Calculated properties

## silicon (space group Fd-3m), periodically ordered alloy containing 1 As_Si per 8 Si lattice sites, electrically neutral P-43m cell of Si7As, tensile test along [111], fully relaxed apart from the imposed strain
r²SCAN results
[1-10] lateral strain at a longitudinal tensile strain of 1%: -0.3 %
[1-10] lateral strain at a longitudinal tensile strain of 2.5%: -0.7 %
[1-10] lateral strain at a longitudinal tensile strain of 5%: -1.3 %
[1-10] lateral strain at a longitudinal tensile strain of 7.5%: -1.7 %
[1-10] lateral strain at a longitudinal tensile strain of 10%: -1.9 %
[1-10] lateral strain at a longitudinal tensile strain of 12.5%: -2.2 %

## 4H-SiC(0001), with one H on each top Si atom, after adsorbing 12.2 O per nm², surface area of 0.98 nm² per cell
r2SCAN+rVV10 results
remark: a rebuilt layer, which a real surface needn't reach; on the hexagonally stacked one of this polytype's two terraces
initial mean Bader charge of surface Si later bonded to 1 added O: 2.88 e
mean Bader charge of surface Si bonded to 1 added O, after modification: 3.04 e
initial mean bond distance to back-bonded C neighbours, intact bonds, for surface Si that takes up 1 added O: 1.882 Å
average length of the unbroken Si–C back bonds after surface modification, for surface Si atoms with 1 added O attached: 1.871 Å

## PtAl (space group P213), isolated [110] nanowire with a diameter of 1.2 nm, made, 54 atoms/cell, cell formula Al27Pt27
RPBE on rescaled r2SCAN geometries results
DOS at EF: 0.396 states/(eV atom)

## hydroxylated α-Al2O3(0001) with a bridging OH density of 15.3 nm⁻², band of the bend of OH bonded to two Al (3 modes per cell) at the reacting site after the step O-H* + SiCl4 → O-SiCl3* + HCl, in-plane cell area of 1.4 nm²
GGA-PBEsol results
remark: such values missed their lab check in r2SCAN+rVV10; the product may have lower forms; less sure, as it couples to atoms that were held
harmonic vibrational frequency (intensity-weighted average): 837 cm⁻¹

## Si0.5Ge0.5(100)(2×1) at 1 ML H coverage (one H on each dimer atom), reaction AsH3 → AsH2* + H* (opening one of the surface's Si-Ge bonds), A = 1.22 nm² per cell
rev-vdW-DF2//r2SCAN+rVV10 results
remark: not checked against measurements; one random arrangement of the alloy
ΔE, separated reactants → adsorbed products: -0.41 eV

## reaction Mo((CH3)3CN)2(N(CH3)2)2* → Mo(CH3C(CH2)(CH3)N)((CH3)3CN)(N(CH3)2)2* + H* on Mo(110) precovered with 4.6 H per nm², in-plane cell area 1.75 nm²
harmonic transition-state theory on optB88-vdW//rev-vdW-DF2 results
remark: the same calculation in rev-vdW-DF2 missed its lab check on clean surfaces' barriers; may be too fast, as any rise to the separated fragments isn't counted
base-10 logarithm of the forward reaction rate constant in s⁻¹ at 200 °C: 4.8
base-10 logarithm of the forward reaction rate constant in s⁻¹ at 300 °C: 6.1
base-10 logarithm of the forward reaction rate constant in s⁻¹ at 400 °C: 7.1
log10 of the reactive sticking probability at 300 °C, assuming no blocking by the layer: 0.0

## isolated system of one neutral ruthenium atom and one neutral cadmium atom, lowest-energy spin-unrestricted solution found
scalar-relativistic Hartree-Fock results
remark: unlike r2SCAN's
2M_S at R = 0.45 Å: 6
2M_S at R = 0.5 Å: 6
2M_S at R = 0.7 Å: 2
2M_S at R = 1.1 Å: 4
2M_S at R = 1.2 Å: 2
2M_S at R = 1.8 Å: 4

## Al_Mo defect 4.6 Å beneath the Si-terminated hexagonal MoSi2(10-11) surface
r2SCAN+rVV10 on rescaled rev-vdW-DF2 geometries results
remark: the same calculation in rev-vdW-DF2 missed its lab check on pure metals
formation energy of substitutional Al on the Mo site (referenced to the elemental solids): 3.10 eV

## diamond (carbon), Al in an interstitial position (Al_i), charge state +2, 1 unpaired electron, free-carrier scattering neglected, defect concentration 1 × 10²⁰ cm⁻³
PBEsol (partly with r2SCAN force constants) + T-matrix and Boltzmann transport results
remark: the same calculation in r2SCAN missed its lab check on dopants that give free carriers; leaves out scattering by the defect's spin or reorientation; from a small supercell, whose images affect the defect strongly
mode-averaged phonon-defect scattering rate at ν = 4 THz: 1.2 ns⁻¹
mode-averaged phonon-defect scattering rate at ν = 6 THz: 9.1 ns⁻¹
mode-averaged phonon-defect scattering rate at ν = 8 THz: 95 ns⁻¹
mode-averaged phonon-defect scattering rate at ν = 12 THz: 230 ns⁻¹
mode-averaged phonon-defect scattering rate at ν = 16 THz: 190 ns⁻¹
mode-averaged phonon-defect scattering rate at ν = 24 THz: 190 ns⁻¹

## amorphous InGaZnO4 of low density (5.24 g/cm³), O atom (bonded to 2 In and 2 Zn; 3.78 Å from the defect) at interstitial H (charge -1; as a hydroxyl; nearest metals Zn at 2.5 Å, In at 2.7 Å, In at 2.9 Å, Zn at 3.0 Å and In at 3.4 Å)
HSE06 on r2SCAN geometries results
remark: such values missed their lab check; a learned potential made the glass; the structure isn't a minimum in HSE06; it may ionize in a larger cell; metals trap two of the electrons, and in HSE06 such forms are almost never as stable as charge +1; the sign means little, as η is near 1
nuclear quadrupole coupling constant C_Q of ¹⁷O: -2.03 MHz

## surface reaction TiBr4* + Al* → TiBr3* + AlBr* on the Al-terminated Al3Ti(110) surface
rev-vdW-DF2 results
remark: this method missed its lab check; the program warned about an electronic state
reaction barrier referenced to the separately adsorbed reactants: 0.56 eV

## amorphous indium-zinc oxide (1:1 In:Zn), H on metal at an O vacancy holding two H (charge +2)
LAK on r2SCAN geometries results
remark: such values missed their lab check, which had only other elements; a learned potential made the glass; some sites aren't minima in HSE06
²H nuclear quadrupole coupling constant C_Q (mean absolute value, 4 sites): 0.044 MHz
²H quadrupole coupling e²qQ/h (C_Q), smallest magnitude among 4 sites: 0.038 MHz
magnitude of the ²H NQCC C_Q, highest of 4 sites: 0.051 MHz
standard deviation (1σ) of the magnitude of the ²H quadrupolar coupling constant C_Q over 4 sites: 0.006 MHz

## β-phase ZrF4(100) with a single added ZrF4 unit, reaction ZrCl2* + F* + SiCl4(g) → ZrCl3* + SiFCl3(g) at the added Zr atom (originally bonded to 6 F), surface area of 1.54 nm² per cell
ωB97M-V//r2SCAN+rVV10 results
remark: not checked against measurements
ligand-uptake reaction energy: -0.23 eV

## the reaction Ni(CH3N(CH3)CH2C(CH3)O)* → Ni* + CH3N(CH3)CH2C(CH3)O* on Ni-terminated δ-Ni2Si(100) (axes b < a < c)
r2SCAN+rVV10//rev-vdW-DF2 results
remark: the same calculation in rev-vdW-DF2 missed its lab check; no saddle, as the path falls straight to the products
ΔE_max of the proposed path vs. adsorbed reactant: 0.49 eV

## amorphous SiO2 with 4.1 OH/nm², reaction C5H13O2Si* + H2 → C5H14O2Si + H* at a full inhibitor layer of trimethoxy(propyl)silane (bound by Si(nPr)(OMe)3 + H* → SiC5H13O2* + CH4O; 2.8 per nm²), cell footprint 1.45 nm², gas pressure set to 10 Pa
transition-state theory on ωB97M-V//r2SCAN+rVV10 results
remark: r2SCAN+rVV10 missed its lab check on layers' densities and losses; one patch of a glass that a learned potential made; the slab has a lower form
decadic logarithm of the reverse reaction rate constant, k in s⁻¹, at 250 °C: 1.9
log10 of the fraction of impinging molecules that react at 250 °C: -29.1

## Si-O bond breaking by HF(aq) in SiO2 modeled as a SiF3-OSi(OSiH3)3 cluster, microsolvated by 3 extra waters, 1 mol/L etchant, associative route
B3LYP-D4/C-PCM results
remark: this method missed its lab check
Gibbs free energy rise ΔG (25 °C, between the two barrier-defining points of ωB97M-V): 41.4 kJ/mol

## interstitial B at the L1_2 Al3Sc Σ5 (210)[001] symmetric tilt grain boundary, solute concentration per unit boundary area: 0.89 nm⁻²
r2SCAN + Landauer transport results
remark: this method missed its lab check on pure metals' clean boundaries; may not be converged
excess specific resistance relative to the clean boundary: 0.21 fΩ m²
specific resistance: 1.75 fΩ m²
mean electron reflection probability: 50.1 %
Landauer G/A: 0.2872 ×10¹⁵ S/m²

## vitreous HfSiO4, one H2O molecule, at rest in the lowest-energy site of one cell, centered 2.5 Å from the nearest atom of the pristine glass, shortest contact H–O 1.63 Å
r2SCAN+rVV10 results
remark: a learned potential made the glass; for the intact gas, which may also react with the glass
7th largest harmonic wavenumber of the guest species with the host immobilized: 340 cm⁻¹
8th largest harmonic wavenumber of the guest species with the host immobilized: 240 cm⁻¹
9th largest harmonic wavenumber of the guest species with the host immobilized: 140 cm⁻¹

## gold (space group Fm-3m), unsupported 1.19-nm-thick nanosheet with (111) faces, made, conduction along [1-21] at 300 K, 5 atomic planes thick
RPBE on rescaled r2SCAN geometries results
remark: not checked against measurements
ballistic conductance per unit width for a Fermi level shift of -0.2 eV: 12.6 G₀/nm
ballistic conductance per unit width for a Fermi level shift of -0.1 eV: 12.9 G₀/nm
ballistic conductance per unit width for a Fermi level shift of +0.1 eV: 13.1 G₀/nm
ballistic conductance per unit width for a Fermi level shift of +0.2 eV: 13.0 G₀/nm

## ZB gallium arsenide, missing As atom (v_As), total magnetization (μB): 1 for q = 0, 0 for q = -1
r²SCAN results
remark: one charge is never the lowest (negative U); one vibration describes it poorly; such barriers missed their lab check, and real ones can be far lower
classical barrier for electron capture at charge state 0 (configuration-coordinate diagram): 0.03 eV

## [Pd(OH)5(H2O)]⁻ in aqueous solution, octahedral, S = 0
ωB97M-V/SMD//B3LYP-D4 with no outer waters results
intrinsic atomic orbital partial charge on palladium: 1.65 e
mean IAO charge of the hydroxo ligands: -0.56 e
IAO charge on the water ligand: 0.16 e
partial charge on the most positive H atom from intrinsic atomic orbital analysis: 0.437 e

## rutile tin dioxide (space group P42/mnm), In substituting for Sn (In_Sn), -1 charge state, 1 × 10²⁰ defects per cm³, excluding scattering by free carriers, isotropic average
HSE06 (partly with r2SCAN force constants) + T-matrix and Boltzmann transport results
remark: the same calculation in r2SCAN missed its lab check on dopants that give free carriers; the defect's scattering is probably a little low
LTC at 300 K with the defect modelled solely by changes in interatomic force constants: 44.5 W m⁻¹ K⁻¹

## Pca2_1 HfO2 (101) slab in vacuum (8 cation layers), polar along c, each face carrying 1 H2O per 36 Å² cell, with 1 H⁺ fewer on the positive face and 1 more on the negative face
r2SCAN+rVV10 results
remark: not checked against measurements
cation interlayer relaxation Δd_7,8 vs. bulk (counted from the P+ surface): -4.6 %

## cyclo[C(CHCH3)CHCHCHCH]* + O* → cyclo[C(CHCH2)CHCHCHCH]* + OH* on Co(0001)
harmonic transition-state theory on rev-vdW-DF2 results
remark: this method missed its lab check on barriers
log10 of the forward rate coefficient in s⁻¹ per surface site at 200 °C, for unit coverages of the reactants: 3.8
log10 of the forward rate coefficient in s⁻¹ per surface site at 300 °C, for unit coverages of the reactants: 5.4
log10 of the forward rate coefficient in s⁻¹ per surface site at 400 °C, for unit coverages of the reactants: 6.5
log10(k_rev/s⁻¹) at 300 °C, per site at unit coverages: 5.1